Simulation summary

crystal & symmetry & functional & result \\
\hline
Mg$_{2}$Rh$_{5}$Si$_{2}$As & P4/mbm & r2SCAN & average Mg Bader charge 1.65 e; average Rh Bader charge -0.95 e; average Si Bader charge 0.81 e; average As Bader charge -0.16 e \\
Sr$_{2}$LaZn$_{6}$ & P6/mmm & r2SCAN & ΔH$_{f}$ -0.28 eV atom⁻¹ \\